Simulation summary

Task: estimate the HSE06-D3(BJ)//r2SCAN+rVV10 with a ωB97M-V cluster correction result for the etch step (*O)SiF3 + HF(g) + NH3(g) → *OH + NH3(g) + SiF4(g) (HF breaking the last Si-O back bond, with NH3 as the proton's relay) on α-cristobalite SiO2(101) with 4.9 single silanols per nm² (1.63 nm² cell) (remark: not checked against measurements; a proton is already shared or passed in the adsorbed state).
Answer: pre-reaction coadsorption energy of the two molecules (negative values indicate binding) -1.74 eV

Q: What does HSE06-D3(BJ)//r2SCAN+rVV10 with a ωB97M-V cluster correction give for the reaction N-Ti(NMe2)3* + NH3 + NH3 → N-Ti(NH2)(NMe2)2* + HNMe2 + NH3 (co-reactant's ligand exchange; following N-H* + Ti(NMe2)4 → N-Ti(NMe2)3* + HNMe2; the grafted Ti is bonded to one NH of the surface) on β-Si3N4(0001) with 6.0 NH2 and 6.0 NH per nm² (1.50 nm² cell) (remark: not checked against measurements)?
A: The joint adsorption energy of both molecules before reaction, negative if bound is -0.64 eV, the reaction energy from separated reactants to separated products is 0.03 eV, the reaction energy from isolated reactants to adsorbed products (before desorption) is -0.28 eV and the desorption energy for both volatile products is 0.31 eV.